LDA+SOC gives ordered ZnS0.5Se0.5 (P3m1, no. 156) a computed minimum direct band gap of 1.026 eV.
PBE0@PBE predicts that MgZnSn2O6 (R3) has a computed band gap of 4.5 eV.
GGA-PBE gives KZn4AsO3 (P-6m2) a formation energy per atom of -0.9 eV/atom.
PET-OMat-S (machine-learned potential) gives In2Ga3As5 (R3m) (-1% biaxial strain in the (0001) plane) an energy relative to the unstrained structure of 1.968 meV/atom and a mean in-plane normal stress in the tension-positive convention of -1.222 GPa.